First-principles data

With AM05, we obtain for Rh<sub>2</sub>IrMg<sub>6</sub> [#164] an enthalpy of formation of -0.24 eV per atom.
Calculations on Ge<sub>2</sub>In<sub>2</sub>STe<sub>4</sub> [#164] with rev-vdW-DF2 yield a mean density of states in a window of roughly ±0.2 eV centred on E<sub>F</sub> of 0.257 states/eV per atom.
With MACE-MPA-0 (machine-learned potential), we obtain for Zn<sub>3</sub>CdMgS<sub>5</sub> [#160] (+1% uniaxial deformation along [1-100]) an energy difference ΔE with respect to the unstrained lattice of 0.461 meV/atom and a uniaxial stress (+ tensile, − compressive) of 0.677 GPa.
Calculations on InSr<sub>2</sub> [#139] with AM05 yield a computed energy band gap of 0.00 eV.
Calculations on Ti6Ga2C [P4/mmm] (-1% uniaxial strain along [001]) with DFT (LDA) yield a mean density of states in a window of roughly ±0.2 eV centred on E<sub>F</sub> of 1.048 states/eV per atom, an energy difference ΔE with respect to the unstrained lattice of 0.764 meV/atom and a uniaxial stress (+ tensile, − compressive) of -1.457 GPa.
Calculations on Cu3Au-type Ir<sub>3</sub>Ti (at 20 GPa) with vdW-DF2 yield a frequency of the lowest Γ-point optical mode (negative values denote imaginary frequencies) of 132.3 cm^-1.
Calculations on ZnHg<sub>2</sub>CdS<sub>4</sub> [#8] with DFT-HSE06 yield a computed energy band gap of 1.31 eV.
With DFT-r2SCAN, we obtain for GaInRb<sub>2</sub>S<sub>4</sub> [#10] a computed lowest direct bandgap of 2.164 eV.
Calculations on AlPd<sub>2</sub> [#36] (with the lattice vectors of Au<sub>2</sub>Al) with DFT-r2SCAN yield a mean NN distance of 2.600 angstrom and an average distance from the Pd site to its first coordination shell of 2.824 angstrom.
Calculations on AlGa<sub>2</sub>Hf [#139] (with the lattice vectors of TaGa<sub>2</sub>Al) with DFT-PBEsol yield a resistivity–mean free path product in the basal plane of 14.73 10⁻¹⁶ Ω m² and a (ρλ)_c of 14.29 10⁻¹⁶ Ω m².
Calculations on Au2Pd2SnSb [R3m] with PET-OMAD-S (machine-learned potential) yield an enthalpy of formation of -0.13 eV per atom.
With DFT (LDA), we obtain for PbSn<sub>4</sub>GeSi<sub>2</sub> [#8] a frequency of the lowest Γ-point optical mode (negative values denote imaginary frequencies) of 28.87 cm^-1.
Calculations on Cu<sub>8</sub>Ru<sub>3</sub>Ni [#164] (with the lattice vectors of Co<sub>3</sub>NiCu<sub>8</sub>) with DFT-PBEsol yield a frequency of the lowest Γ-point optical mode (negative values denote imaginary frequencies) of 115.4 cm^-1.
Calculations on HfTi2GeO8 [Immm] with DFT-r2SCAN yield a crystal density of 6.157 g/cm³, a mean NN distance of 1.931 angstrom, a lattice parameter a of 6.030 angstrom, a cell length b of 6.478 angstrom, a unit cell dimension c of 6.557 angstrom and an average distance from the Ti site to its 6 nearest neighbors of 1.966 angstrom.
With DFT-r2SCAN, we obtain for GaAl<sub>2</sub>Zn<sub>6</sub>V<sub>3</sub> [#12] (under biaxial strain of -2.25% in the (001) plane) a volume of 13.3 Å^3/atom.
Calculations on IrBa<sub>2</sub>O<sub>4</sub> [#139] (+1.2% [100]/[001] shear strain) with WC yield a mean density of states in a window of roughly ±0.2 eV centred on E<sub>F</sub> of 0.537 states/eV per atom.
With LAK, we obtain for In3GaN4 [R3m] (remark: doubtful: it includes the strain energy of another functional's geometry) an enthalpy of formation of -0.24 eV per atom.
Calculations on Zn<sub>3</sub>Ni<sub>2</sub>Zr [#191] with DFT-PBEsol yield a mean density of states in a window of roughly ±0.2 eV centred on E<sub>F</sub> of 0.662 states/eV per atom, a Hill-averaged shear modulus G<sub>H</sub> of 68.71 GPa, an isotropic Young's modulus in the Voigt–Reuss–Hill (VRH) scheme of 179.0 GPa, a C<sub>11</sub> of 238.4 GPa, a C<sub>12</sub> of 113.7 GPa and a C<sub>13</sub> of 98.32 GPa.
Calculations on B4PAs2Sb [Pmm2] (+1% biaxial strain in the (100) plane, other dimensions held) with PBEsol+D3(BJ) yield an energy difference ΔE with respect to the unstrained lattice of 3.018 meV/atom and an average in-plane stress (tensile positive) of 3.635 GPa.
With PET-OMat-S (machine-learned potential), we obtain for Cu<sub>2</sub>SrTe<sub>2</sub> [#69] a highest zone-center phonon frequency of the computed cell of 143.9 cm^-1.
Calculations on In<sub>4</sub>TlI<sub>2</sub>Br<sub>3</sub> [#44] with DFT-r2SCAN yield an average high-frequency dielectric constant of 6.023 and an isotropically averaged refractive index n(λ → ∞) of 2.454.
With MACE-MPA-0 (machine-learned potential), we obtain for TaGaBa<sub>2</sub>O<sub>6</sub> [#225] a volume of 13.6 Å^3/atom.
Calculations on diamond (C) (-2.4% uniaxial deformation along [111]) with MS0 yield a computed energy band gap of 5.01 eV. In the lab, unstrained C (diamond, Fd-3m) shows a band gap of 5.4 eV (298 K).
Calculations on ZnNi<sub>2</sub>Sc<sub>3</sub> [#123] with MACE-MPA-0 (machine-learned potential) yield a Hill-averaged shear modulus G<sub>H</sub> of 44.19 GPa, an isotropic Young's modulus in the Voigt–Reuss–Hill (VRH) scheme of 113.7 GPa, a C<sub>11</sub> of 148.3 GPa, a C<sub>12</sub> of 59.69 GPa, a C<sub>13</sub> of 60.80 GPa and a C<sub>33</sub> of 140.5 GPa.